Simulation summary

At the HSE06 level, vanadium on the Ir site in IrO2 (iridium dioxide) (P42/mnm) (on 1 of 8 sublattice sites) (remark: doubtful: the cells may be in different spin or electronic states, so their differences needn't come from the stated change) shows a DOS near E_F (about ±0.4 eV) of 0.152 states/eV per atom. At the PBEsol level, AlPt2SrTi (I-4m2) shows a DOS near E_F (about ±0.4 eV) of 0.901 states/eV per atom. At the HSE06 level, In on the Si site (In_Si) in C3SiW4 (P63/mmc) (25% In-doped) shows a DOS near E_F (about ±0.4 eV) of 0.366 states/eV per atom. At the r2SCAN+rVV10 level, a neutral Ni vacancy (V_Ni) in MnNi2Zn (Fm-3m) (32-atom supercell) shows a DOS near E_F (about ±0.4 eV) of 0.360 states/eV per atom, a spin polarization near E_F of -4.51 %, a net magnetic moment of the simulation cell (spin only) of 37.96 μ_B and a max. atomic spin moment m_s of 3.792 μ_B. According to LDA, Ni on the Fe site (Ni_Fe) in D019 Fe3Ge (P63/mmc) (on 1 of 18 sublattice sites) has a DOS near E_F (about ±0.4 eV) of 0.800 states/eV per atom, a spin polarization near E_F of -34.04 %, a net magnetic moment of the simulation cell (spin only) of 36.57 μ_B and a max. atomic spin moment m_s of 2.258 μ_B. At the PBEsol level, La2HfRh4Ge3 (P-4m2) shows a DOS near E_F (about ±0.4 eV) of 0.584 states/eV per atom. At the PBEsol level, a neutral Sn-on-Au antisite in AuCu4Sn3 (Pmm2) (32-atom cell) shows a DOS near E_F (about ±0.4 eV) of 0.348 states/eV per atom. At the r2SCAN+SOC level, La3Te4 (I-43d) shows a DOS near E_F (about ±0.4 eV) of 0.808 states/eV per atom. At the HSE06 level, Zn on the Cu site (Zn_Cu) in Cu4NbPt (F-43m) (on 1 of 16 sublattice sites) shows a DOS near E_F (about ±0.4 eV) of 0.349 states/eV per atom. At the r2SCAN+D3(BJ) level, Sb substituting for Se in 2H-NbSe2 (P63/mmc) (1 in 36) (remark: doubtful: the cells may differ in a second way, such as a distortion that only some of them made, so their differences needn't come from the stated change) shows a DOS near E_F (about ±0.4 eV) of 0.661 states/eV per atom. According to vdW-DF2, Zr6AgIn (Pm-3) has a DOS near E_F (about ±0.4 eV) of 1.033 states/eV per atom. At the LDA level, a neutral Ga vacancy (V_Ga) in AlCoGa4 (I4/mcm) (24-atom supercell) shows a DOS near E_F (about ±0.4 eV) of 0.395 states/eV per atom.